| formula | symmetry | method | remark | result |
|---|---|---|---|---|
| Cs₆OS₂ | P3̄m1 | DFT (PBEsol) | - | G_VRH 6.84 GPa; isotropic Young's modulus in the Voigt–Reuss–Hill (VRH) scheme 18.29 GPa; second-order elastic constant C11 31.62 GPa; second-order elastic constant C12 10.90 GPa; second-order elastic constant C13 13.98 GPa |
| In₂Al₄N₃Sb₃ | P3m1 | MACE-MPA-0 (machine-learned potential) | doubtful: it relaxed to a cell whose proportions differ from the given one's by over 8% | G_VRH 15.48 GPa; isotropic Young's modulus in the Voigt–Reuss–Hill (VRH) scheme 42.67 GPa; second-order elastic constant C11 63.94 GPa; second-order elastic constant C12 42.54 GPa; second-order elastic constant C13 58.02 GPa; second-order elastic constant C33 129.6 GPa |
| SrCaTi₂F₁₀ | C2 | DFT (PBEsol) | - | G_VRH 27.08 GPa; isotropic Young's modulus in the Voigt–Reuss–Hill (VRH) scheme 72.03 GPa; maximum zone-centre phonon frequency ω_max of the modelled cell 572.8 cm⁻¹; maximum site-projected spin moment 0.730 Bohr magnetons; enthalpy of mixing ΔH_mix from the C2/c end members CaTiF₅ and SrTiF₅ 1.627 meV/atom; ν (Hill average) 0.330 |
| Ge₃SSe₂ | C2/c | DFT (PBEsol) | - | G_VRH 49.42 GPa; isotropic Young's modulus in the Voigt–Reuss–Hill (VRH) scheme 119.3 GPa; ν (Hill average) 0.207; longitudinal sound velocity vl (polycrystalline) 4.947 km s⁻¹; polycrystalline shear wave velocity 3.008 km s⁻¹; θD from elastic constants 360.5 K |
| ZrNbCGa | P3̄m1 | PET-MAD-S 1.6 (machine-learned potential) | - | G_VRH 99.62 GPa; isotropic Young's modulus in the Voigt–Reuss–Hill (VRH) scheme 245.6 GPa; second-order elastic constant C11 267.4 GPa; second-order elastic constant C12 80.50 GPa; second-order elastic constant C13 103.2 GPa; second-order elastic constant C33 269.7 GPa |
| Ca2ScSe3 | Immm | PET-OMAD-S (machine-learned potential) | - | G_VRH 36.98 GPa; isotropic Young's modulus in the Voigt–Reuss–Hill (VRH) scheme 91.79 GPa; ν (Hill average) 0.241; longitudinal sound velocity vl (polycrystalline) 4.977 km s⁻¹; polycrystalline shear wave velocity 2.907 km s⁻¹; θD from elastic constants 338.0 K |
| AcGaF₆ | R3̄m | DFT (PBEsol) | - | G_VRH 41.35 GPa; isotropic Young's modulus in the Voigt–Reuss–Hill (VRH) scheme 110.1 GPa; second-order elastic constant C11 163.0 GPa; second-order elastic constant C12 82.99 GPa; second-order elastic constant C13 66.16 GPa |
| KMg₃ZnPAs₂ | Pmm2 | PET-OMat-S+D3(BJ) (machine-learned potential) | - | G_VRH 18.33 GPa; isotropic Young's modulus in the Voigt–Reuss–Hill (VRH) scheme 46.74 GPa; ν (Hill average) 0.275; longitudinal sound velocity vl (polycrystalline) 4.242 km s⁻¹; polycrystalline shear wave velocity 2.363 km s⁻¹; θD from elastic constants 276.9 K |
| ZrSi5C6 | R3 | PET-OMAD-S (machine-learned potential) | - | G_VRH 118.6 GPa; isotropic Young's modulus in the Voigt–Reuss–Hill (VRH) scheme 295.3 GPa; second-order elastic constant C11 363.1 GPa; second-order elastic constant C12 150.6 GPa; second-order elastic constant C13 92.33 GPa; second-order elastic constant C33 348.0 GPa |
| LaGeTaO₆ | P3̄1c | MACE-MPA-0 (machine-learned potential) | - | G_VRH 56.49 GPa; isotropic Young's modulus in the Voigt–Reuss–Hill (VRH) scheme 148.8 GPa; second-order elastic constant C11 257.0 GPa; second-order elastic constant C12 114.0 GPa; second-order elastic constant C13 83.55 GPa; second-order elastic constant C33 175.6 GPa |
| MoRu₂Si | P4/mmm | PET-OMAD-S (machine-learned potential) | - | G_VRH 134.7 GPa; isotropic Young's modulus in the Voigt–Reuss–Hill (VRH) scheme 347.1 GPa; second-order elastic constant C11 469.2 GPa; second-order elastic constant C12 139.9 GPa; second-order elastic constant C13 212.4 GPa; second-order elastic constant C33 396.4 GPa |
| ScAu₅ | P6̄2m | DFT (PBEsol) | - | G_VRH 38.31 GPa; isotropic Young's modulus in the Voigt–Reuss–Hill (VRH) scheme 106.1 GPa; second-order elastic constant C11 219.0 GPa; second-order elastic constant C12 144.5 GPa; second-order elastic constant C13 109.4 GPa; second-order elastic constant C33 219.7 GPa |